With DFT-HSE06, we obtain for SrCaNCl (R3m, no. 160) a calculated energy band gap of 3.12 eV.